Calculations on interstitial C in C (Fd-3m) (net spin 1 μB at charge -1 and 0 μB at charge -2, in a metastable form at charge -2) with HSE06 (remark: one charge would lose its carrier to a band; such barriers missed their lab check, and real ones can be far lower) yield an E_b (Marcus), electron capture, q = -1 of 0.10 eV.
Calculations on the reaction O-SiH(NMe2)2* + H2O → O-Si(NMe2)2(OH)* + H2 (co-reactant's ligand exchange; following O-H* + SiH(NMe2)3 → O-SiH(NMe2)2* + HNMe2; the grafted Si is bonded to one O of the surface) on (101) face of α-cristobalite (SiO2) bearing 4.9 single silanols (≡Si–OH) per square nanometre (1.63 nm² supercell) with RPBE//r²SCAN+rVV10 (remark: not checked against measurements) yield a reactant adsorption energy (negative if bound) of -0.37 eV, a ΔE from infinitely separated reactants to infinitely separated products of -0.92 eV, an E_rxn at the preferred site among those considered (non-interacting reactants to non-interacting products) of -0.93 eV and a reaction energy ΔE_r before product desorption, referenced to the separated reactants of -0.12 eV.
Calculations on gaseous Ge(NMe2)4 (name: tetrakis(dimethylamino)germane) with binary-encounter-Bethe (BEB) theory on G0W0 levels//ωB97X-D3(BJ) (remark: not checked against measurements) yield a total electron ionization cross section at 50 eV of 36.5 Å², a total electron ionization cross section at 70 eV of 38.5 Å², a total electron ionization cross section at 100 eV of 37.3 Å², a total electron ionization cross section at 200 eV of 29.3 Å², a total electron ionization cross section at 500 eV of 17.1 Å² and a total electron ionization cross section at 1000 eV of 10.3 Å².
With PBEsol, we obtain for the band of the antisymmetric Sn-H stretch of SnH3 bonded to Ge (one mode per cell) at the reacting site after the step SnH4(g) → SnH3* + H* (at neighbouring atoms of two dimers in one row (bare Ge and bare Ge)) on clean Si(001)-2×1 (2.4 nm² cell) (remark: not checked against measurements; the product may have lower forms) an IR band intensity per simulation cell (electric field along the surface normal) of 6.5 km/mol.
With ωB97X-D3(BJ), we obtain for the ligand redistribution MoO2Cl2(g) + GeH4(g) → MoH(O)2Cl(g) + GeH3Cl(g) a new Mo–H bond length in the first product of 1.70 Å, a Mo–H Mayer bond order in the first product (new bond) of 0.93, a Hirshfeld partial charge on the Mo atom of the first product of 0.86 e, a distance between the newly bonded Ge and Cl atoms in the second product of 2.15 Å, a Mayer's bond order for the new germanium-chlorine bond in the second-listed product of 1.01 and a Hirshfeld partial charge q(Ge) in the second product of 0.33 e.
With HSE06, we obtain for Pt replacing Ti (PtTi) in tetragonal TiSrO3 (#140) (charge -1, spin 1/2, about C1 symmetry, nucleus: Pt with 6 O at 2.00 to 2.17 Å, part of the defect and with the most spin) (remark: some of the distortion may be the host's own) an integrated spin magnetization in the atom's Voronoi volume of 0.608 electrons, an atomic s spin population ρ_s (PAW sphere) of 0.009 electrons, a p-orbital spin population in the atom's PAW sphere of 0.001 electrons and a d-projected spin magnetization within the atom's PAW sphere of 0.604 electrons.
Calculations on a C atom (bonded to 2 H, N and C; one of 4 alike) of intact adsorbed SiH2(NEt2)2 on hydroxylated monoclinic HfO2(-111), with 2.3 terminal OH and 2.3 bridging OH per nm² (coverage 0.57 per nm²) with PBEsol ΔSCF on r²SCAN+rVV10 geometries (remark: its lab check passed, but had no case like this) yield a binding energy E_b of the carbon 1s level with respect to the vacuum level of the surface without adsorbates (calibrated to one measured line) of 290.18 eV.
Calculations on Cr replacing Al (CrAl) in wurtzite AlN (#186) (charge +1, spin 1, about C3v symmetry, nucleus: N with 1 Cr at 1.86 Å and 3 Al at 1.93 to 1.94 Å, 1.86 Å from the atom with the most spin, mean of 3 alike) with HSE06 yield a p-orbital spin population in the atom's PAW sphere of -0.024 electrons.
With r²SCAN, we obtain for interstitial H near SiO2 on the (0001) and (000-1) faces of 4H-SiC (3.1 Å from interface 2 on the amorphous SiO2 side, C face (000-1) of 4H-SiC, q = +1: 1 O bonds, q = -1: 1 O bonds) (remark: one site in one model; its rebonding leaves an atom further out short of a bond; the H stays a proton, with its electrons on the stack's own atoms; the same calculation in HSE06 missed its lab check) an effective correlation energy U_eff at charge state 0 of 1.66 eV.
With a mean-field microkinetic model on rev-vdW-DF2 (worse than guessing on published processes), we obtain for thermal ALD of HfSi on Si-terminated HfSi(210) (axes b < c < a) from HfCpCl3, then SiH3N(CH3)2 (doses: 10 Pa for 2 s then 100 Pa for 10 s, with 5 s purges) (remark: this model missed its lab check; the model has no sink for the precursor's carbon, so any that stays limits growth; no growth of HfSi, with solid SiC favoured; that may be false, as this functional puts deposition too far uphill) a net growth per cycle (GPC) of Hf at 200 °C of 0.00 atoms/nm² and a net growth per cycle (GPC) of Si at 200 °C of 0.00 atoms/nm².
Calculations on a Zn atom (bonded to 4 O at 1.90 to 2.00 Å) in amorphous InGaZnO_x (In/Ga/Zn molar ratio 5/1/6) (undefected host, quenched structure no. 6) with r²SCAN with semicore states (remark: such values missed their lab check; a learned potential made the glass) yield a ⁶⁷Zn NMR quadrupolar coupling parameter C_Q of -13.7 MHz.
Calculations on the reaction Ti-O + CH3OH → Ti-OCH3 + H-O of one molecule with one Ti-O bond in TiO2 glass (attack on Ti bonded to 6 O, cleaving one typical 1.97 Å bond to O that links 3 Ti, at 102° and 145° to that bond) with transition-state theory on r²SCAN+rVV10 (remark: not checked against measurements; a learned potential made the glass; other bonds change too; the search is unsure in glasses with a metal; the attacked bond doesn't fully break; no tunnelling or back reaction) yield a log10(r/s⁻¹) for the per-bond rate r at 400 °C and an equilibrium gas pressure of 1 bar of -22.7 and a log10(r/s⁻¹) for the per-bond rate r at 900 °C and an equilibrium gas pressure of 1 bar of -11.9.
With r²SCAN+rVV10, we obtain for the ligand transfer F* + SiCl4 → Cl* + SiFCl3, which hands Cl to a top Zr atom (originally bonded to 5 F and 3 O; already with 1 Cl in place of as many F) on fluorinated m-ZrO2(-111) with 18.0 F/nm² (1.33 nm² surface cell) (remark: the product has a lower form; the starting surface has a lower form; the surface is metastable, as it has a lower form) a zero-point energy correction to the reaction energy, from separated reactants to separated products of 0.01 eV.
Calculations on a bilayer of GaSe-type Ga2SSe (Se-Ga-Ga-S from the bottom) on HfS2 in AbC AccA stacking (stacking notation starts at the bottom, capitals mark anions, common in-plane lattice imposed on the layers) with rev-vdW-DF2 with spin-orbit coupling (remark: not checked against measurements) yield a valence-band maximum (VBM) at Γ vs. vacuum above the slab of -6.201 eV, a share of the VBM partial charge density in layer 1 from the bottom of 1 %, a share of the VBM partial charge density in layer 2 from the bottom of 99 %, an E_C(M) − E_vac,top of -5.511 eV, a CBM weight on layer 1 from the bottom of 100 % and a CBM weight on layer 2 from the bottom of 0.00 %.
With DD-RSH-CAM, we obtain for Sn replacing Zn (SnZn) in ZnMgSe2 (#115) (chemically ordered alloy) an E(2+/+) - E_VBM of 1.83 eV, an E_CBM - E(2+/+) of 1.92 eV, an E(+/0) - E_VBM of 2.13 eV and an E_CBM - E(+/0) of 1.62 eV.
With optB86b-vdW on r²SCAN geometries, we obtain for Ga replacing Al (GaAl) in AlRu (#221) (chemical potentials bounded by the elemental phases or spontaneous vacancy formation, competing compounds not considered) (remark: not checked against measurements) a defect formation energy of dissolved Ga, Ru-rich chemical potentials, bulk Ga reference of -0.56 eV and a defect formation energy of dissolved Ga, Al-rich chemical potentials, bulk Ga reference of 0.69 eV.
With HSE06 on r²SCAN geometries, we obtain for a Ga atom (neighbours O at 1.84, 1.85 and 1.92 Å; H at 1.55 Å; nearest metal Ga at 2.99 Å; 1.55 Å from the defect) at an O vacancy holding one H (charge -1; as H on metal; the missing O was bonded to 1 In, 1 Ga and 1 Zn; nearest metals Ga at 1.7 Å, In at 2.2 Å, Zn at 2.4 Å, Zn at 3.1 Å and Zn at 3.2 Å) in amorphous InGaZnO_x (In/Ga/Zn molar ratio 1/1/2) (remark: such values missed their lab check; a learned potential made the glass; it may ionize in a larger cell; metals trap two of the electrons, and in HSE06 such forms are almost never as stable as charge +1; the sign means little, as η is near 1) a gallium-71 quadrupolar coupling C_Q of -21.0 MHz and a η_Q of 0.94.
With r²SCAN+rVV10, we obtain for the etch step *Zn + *SH + HCl(g) + H2O(g) → *Zn-Cl + H2O(g) + H2S(g) (HCl turning SH into H2S, with H2O as the proton's relay) on sphalerite-structure ZnS(110), one H2S for every top Zn, with one third split into SH plus H (1.22 nm² surface cell) (remark: the reference surface relaxed to a lower form) a zero-point vibrational energy correction to the barrier from the adsorbed state of -0.01 eV, a ZPE correction to E_TS (referenced to separated reactants) of 0.13 eV, a ΔZPE for co-adsorbing both reactant molecules prior to reaction of 0.13 eV and a zero-point energy correction to the reaction energy, from separated reactants to separated products of 0.00 eV.
Calculations on a Ga atom (bonded to 4 O; 3.21 Å from the defect) at an O vacancy (charge 0; the missing O was bonded to 1 In and 2 Ga; nearest metals In at 1.5 Å, Ga at 1.9 Å, In at 3.2 Å, Ga at 3.2 Å and Ga at 3.4 Å) in amorphous indium-gallium oxide (2:1 In:Ga) with r²SCAN (remark: not checked against measurements; a learned potential made the glass; includes a lasting rearrangement of the glass; with the core hole its sign may differ) yield an initial-state gallium 1s core-electron binding energy minus its mean value in the film without defects of 0.08 eV and a Ga 1s binding energy shift without final-state effects, relative to the same atom in the absence of the defect of 0.19 eV.
Calculations on one added atom of molybdenum in RuSi (#221) (kick-out configuration on an Ru site) with r²SCAN yield a net Bader charge of molybdenum of 0.08 e, a μ(Mo) of 0 μB, a V_rel of 29.5 Å³, a d_min(Mo-Si) of 2.51 Å and a d_min(Mo-Ru) of 2.97 Å.
With r²SCAN+rVV10, we obtain for a rearranged form of bare C54-TiSi2(001), after adsorbing 0.6 N per nm² (1.57 nm² surface cell) (remark: a rebuilt layer, which a real surface needn't reach) a mean Bader charge of added N bonded to 1 Si and 3 Ti of -1.91 e, an average N–Ti bond distance of added N atoms bonded to 1 Si and 3 Ti of 2.063 Å and a mean nitrogen–silicon bond length for newly added nitrogen bonded to 1 silicon and 3 titanium of 1.771 Å.
With LAK on r²SCAN geometries, we obtain for an O atom (bonded to 1 In and 2 Ga; 2.41 Å from the defect) at an O vacancy (charge +2; the missing O was bonded to 2 In and 2 Ga; nearest metals Ga at 2.1 Å, In at 2.3 Å, Ga at 2.4 Å, In at 2.7 Å and Ga at 3.3 Å) in amorphous InGaZnO_x (In/Ga/Zn molar ratio 2/3/1) (remark: such values missed their lab check; a learned potential made the glass) a C_Q (e²qQ/h) of ¹⁷O of 4.77 MHz.
With RPBE//r²SCAN+rVV10, we obtain for the clean Nb(110) surface after uptake of 19.6 S atoms/nm² (0.92 nm² surface cell) (remark: a rebuilt layer, which a real surface needn't reach; r2SCAN+rVV10 missed its lab check on level shifts) a work function of 4.65 eV and a work function change relative to the unmodified surface of 0.27 eV.
Calculations on an ordered alloy with Al on 1 of 16 Cu sites in Cu (Fm-3m) (neutral Cu15Al cell of symmetry Im-3m, in tension along [110], other stresses relaxed) with r²SCAN yield a strain perpendicular to both the pulling direction and [001] at 1% axial extension of 0.2 %, a strain perpendicular to both the pulling direction and [001] at 2.5% axial extension of 0.5 %, a strain perpendicular to both the pulling direction and [001] at 5% axial extension of 1.1 %, a strain perpendicular to both the pulling direction and [001] at 6.2% axial extension of 1.5 %, a strain perpendicular to both the pulling direction and [001] at 6.9% axial extension of 1.8 % and a strain perpendicular to both the pulling direction and [001] at 7.5% axial extension of 2.0 %.